| Compound | Space group | Case | measured | Theory | Remark | Result |
|---|---|---|---|---|---|---|
| NiPd7Se2 | I4/mmm | - | - | a learned potential, on a structure that the potential relaxed and DFT didn't | - | volume by a learned potential, on a structure that it relaxed and DFT didn't 15.72 Å³ per atom; formation energy by a learned potential, on a structure that it relaxed and DFT didn't -0.102 eV per atom; energy above rivals by a learned potential, on a structure that it relaxed and DFT didn't 98 meV per atom |
| KBaFe₃O₆ | P2₁ | - | - | r2SCAN+U | - | density 4.27 g/cm³; energy above competing phases 103 meV/atom |
| Cu₂ZnMn(AsO₄)₂ | C2/m | - | - | HSE | - | largest atomic moment 4.26 μB; magnetisation 0.00 T; lead of parallel spins over the best other order -2 meV per magnetic atom |
| TiIrF₅ | I4̄ | - | - | r2SCAN+U | the magnetic order is undecided | net moment 0.14 μB/atom |
| Ti₄ZnN₂ | Cmcm | - | - | r²SCAN | - | energy of formation -1.28 eV/atom |
| CuAlN₂ | I4̄2d | - | - | r2SCAN+rVV10 | - | density 4.63 g/cm³; energy above competing phases 629 meV/atom; cohesive energy 4.59 eV/atom |
| AlSnNbO6 | P2 | no spin | - | r2SCAN+U+rVV10 | - | density 5.83 g/cm³ |
| CuV₂Se₄ | Fd3̄m | - | - | r2SCAN+rVV10 | - | volume 19.8 Å³/atom |
| Zn2SiO4-III | Pnma | no spin | Zn2SiO4 (willemite, R-3): band gap 5.4 eV | r²SCAN | - | calculated band gap 3.37 eV |
| CoMn₂S₃ | C2 | - | - | r2SCAN+rVV10 | - | volume 19.9 Å³/atom |
| Mg2NbN3 | Ama2 | - | - | r²SCAN | - | volume 16.1 Å³/atom |
| W₂Fe₆C | Pmmm | - | - | r²SCAN | - | density 10.96 g/cm³; energy above competing phases 112 meV/atom; cohesive energy 5.65 eV/atom; states at Fermi level 0.50 per eV per atom |
| Au₅VO₄ | P1̄ | - | - | r2SCAN+U | - | energy of formation -0.75 eV/atom |
| Cu₅RuO₄ | Pmmm | - | - | r²SCAN | the magnetic order is undecided | largest atomic moment 1.34 μB; magnetisation 0.00 T; size of the spin polarisation at Fermi level 0.00 %; lead of parallel spins over the best other order -3 meV per magnetic atom |
| Y₂TaO₅ | Immm | - | - | r²SCAN | - | largest atomic moment 0.07 μB; magnetisation 0.00 T; size of the spin polarisation at Fermi level 0.00 % |
| Ag₂Cu(SO₄)F₂ | Cm | - | - | r²SCAN | - | volume 13.3 Å³/atom |
| Pt3Ga2As | Pnma | (031) surface | - | r²SCAN | - | work function 4.63 eV |
| ordered Mg₀.₅Cd₀.₅GeP₂ | P222₁ | - | - | AMSET (on r2SCAN's bands) | - | mobility of electrons in the cell 256.7 cm²/(V s); mobility of holes in the cell 310.0 cm²/(V s) |
| BaCoInO4 | P21 | - | - | r2SCAN+U | - | net moment 0.00 μB/atom |
| Y₂TaPdS₆ | Pnma | - | - | r2SCAN+rVV10 | - | energy of formation -1.64 eV/atom |
| Ba₃YN₃ | Cmc2₁ | - | - | r2SCAN+rVV10 | - | density 5.65 g/cm³; energy above competing phases 79 meV/atom; cohesive energy 4.62 eV/atom |
| cristobalite-type BAsO₄ | - | - | - | diffusion Monte Carlo on cohesion (with LDA's fixed nodes, against r2SCAN+rVV10) | - | correction by diffusion Monte Carlo to the cohesive energy -0.06 eV per atom |
| SrNbVO₆ | P2₁/c | - | - | r²SCAN | - | calculated least direct gap 3.39 eV |
| OsV₂O₆ | P4̄2₁m | non-spin-polarized | - | r²SCAN | - | density 7.18 g/cm³; cohesive energy 5.92 eV/atom; states at Fermi level 0.255 per eV per atom |